{"formula": "Fe3 Ge1 Pb2", "sg": "P-6m2", "xc": "PBEsol", "net magnetic moment μ [μB per atom]": 1.0}
{"formula": "Pb2 U1", "sg": "Cmmm", "xc": "HSE06", "net magnetic moment μ [μB per atom]": 1.0}
{"formula": "Fe2 Mn5", "sg": "C2/c", "case": "(001) surface, 6.2 Å slab", "xc": "PBEsol+SOC", "remark": "doubtful", "net magnetic moment μ [μB per atom]": 0.3}
{"formula": "Cr1 Rh2 Te4", "sg": "C2/m", "case": "(001) surface, 5.9 Å slab", "xc": "HSE06", "net magnetic moment μ [μB per atom]": 0.4}
{"formula": "Co1 Mn3", "sg": "Fm-3m", "xc": "PBEsol", "remark": "doubtful", "net magnetic moment μ [μB per atom]": 1.4}
{"formula": "Co2Pd3Mn4", "sg": "C2/m", "xc": "r²SCAN", "net magnetic moment μ [μB per atom]": 2.1}
{"formula": "Cs2 F4 V1", "sg": "I4/mmm", "case": "(001) surface, 21.9 Å slab", "xc": "HSE06", "remark": "not the ground state", "net magnetic moment μ [μB per atom]": 0.4}
{"formula": "Fe3 Sn1", "case": "(10-10) film, thickness of about 9 Å, with substitution of the outermost Sn by Pb", "xc": "HSE03", "net magnetic moment μ [μB per atom]": 2.1}
{"formula": "Co4 Ga3 Ta1", "sg": "I4/mmm", "case": "(100) surface, 4.1 Å slab", "xc": "r²SCAN", "net magnetic moment μ [μB per atom]": 0.5}
{"formula": "Co1 Cu4 Pt1", "sg": "P-3m1", "case": "(10-10) surface, 6.7 Å slab", "xc": "optPBE-vdW", "net magnetic moment μ [μB per atom]": 0.3}
{"formula": "Co1 Fe4 Ga1", "sg": "Cm", "xc": "HSE06", "net magnetic moment μ [μB per atom]": 2.2}
{"formula": "Fe3Al2", "sg": "Fdd2", "xc": "PBEsol", "net magnetic moment μ [μB per atom]": 1.2}
{"formula": "Ni1 O6 Sb2", "sg": "P4₂/mnm", "case": "(100) surface, 4.7 Å slab", "xc": "r²SCAN", "net magnetic moment μ [μB per atom]": 0.2}
{"formula": "Cu3 Ni7", "sg": "C2/m", "case": "(100) surface, 12.3 Å slab", "xc": "r²SCAN", "net magnetic moment μ [μB per atom]": 0.4}
{"formula": "Fe5 Ge3", "sg": "Im-3m", "xc": "HSE06", "net magnetic moment μ [μB per atom]": 1.5, "lab value": "Fe5 Ge3 (B8_2, P63/mmc): saturation moment per atom = 1 μB (0 K)"}
{"formula": "Co1 Fe1 Si1", "sg": "Pnma", "case": "(010) surface, 3.7 Å slab", "xc": "r²SCAN", "net magnetic moment μ [μB per atom]": 1.4}
{"formula": "Ba1 Pd1 Rh1 Sb2", "case": "(100) film, roughly 9 angstroms thick, using the ordered phase's crystallographic axes, outermost rhodium atoms replaced by cobalt", "xc": "PBEsol", "net magnetic moment μ [μB per atom]": 0.1}
{"formula": "L12 TiCo₃", "xc": "PBEsol", "net magnetic moment μ [μB per atom]": 0.7}
{"formula": "Ni1 O4 Ta1", "sg": "I4₁md", "case": "(110) surface, 11.6 Å slab", "xc": "r²SCAN", "net magnetic moment μ [μB per atom]": 0.2}
{"formula": "PdNi5", "sg": "P-62m", "case": "(10-10) surface, 3.8 Å film", "xc": "LDA", "net magnetic moment μ [μB per atom]": 0.7}
{"formula": "HfTi3CrN4", "sg": "Cm", "xc": "HSE03", "net magnetic moment μ [μB per atom]": 0.1}
{"formula": "TiCuAgF8", "sg": "P3m1", "xc": "r²SCAN", "net magnetic moment μ [μB per atom]": 0.1}
{"formula": "As1 Fe1 Mn2", "sg": "F-43m", "xc": "WC", "net magnetic moment μ [μB per atom]": 0.8}
{"formula": "Ba1 Ni3", "sg": "R-3m", "case": "(11-20) surface, 6.1 Å slab", "xc": "HISS", "net magnetic moment μ [μB per atom]": 0.6}
{"formula": "Ag2 Br6 Mo1", "sg": "R-3", "case": "sheet, 2-layer", "xc": "r²SCAN", "net magnetic moment μ [μB per atom]": 0.2}
{"formula": "Ag4 Cu2 Ni3", "sg": "Cm", "xc": "r2SCAN-L", "net magnetic moment μ [μB per atom]": 0.1}
{"formula": "Cu2 Mg1 O14 P4 Zn1", "sg": "C2", "xc": "B1WC", "net magnetic moment μ [μB per atom]": 0.1}
{"formula": "MoBiO4", "sg": "Pnc2", "case": "(010) surface, 8.1 Å film", "xc": "PBEsol", "net magnetic moment μ [μB per atom]": 0.0}
{"formula": "Co1 Ir1", "sg": "P-3m1", "case": "(10-10) surface, 9.2 Å slab", "xc": "TM", "net magnetic moment μ [μB per atom]": 1.0}
{"formula": "C2 Rh1 U2", "sg": "I4/mmm", "case": "(001) surface, 12.3 Å slab", "xc": "optB86b-vdW", "net magnetic moment μ [μB per atom]": 0.4}
{"formula": "Cu1 Pt2", "case": "(001) film, thickness of about 11 Å, with substitution of the outermost Pt by Ni", "xc": "HSE06", "net magnetic moment μ [μB per atom]": 0.3}
{"formula": "Ni4 Pd1", "sg": "I4/m", "case": "(110) surface, 12.0 Å slab", "xc": "PBEsol", "net magnetic moment μ [μB per atom]": 0.6}